DFT results

Compound & Space group & Case & Functional & Remark & Result \\
\hline
ordered Sr0.5Ca0.5N2 & C2, monoclinic & lutetium incorporated on the strontium sublattice, 1/4 substitution & GGA-PBEsol & - & density of electronic states g(E) within roughly 0.4 eV on either side of the Fermi level 0.420 states/eV per atom \\
(11-20) Ga2Y2Se surface & R-3m, rhombohedral & 6.1 Å slab & HSE & - & density of electronic states g(E) within roughly 0.2 eV on either side of the Fermi level 0.529 states/eV per atom \\
(001) BeP2 surface & P41212, tetragonal & 12.7 Å slab & r²SCAN & - & surface energy σ 0.81 J/m² \\
NbMo2Se4Te2 & - & sheet & N12 & doubtful: the cell's symmetry or starting geometry may have kept it from a lower structure & work function 4.79 eV \\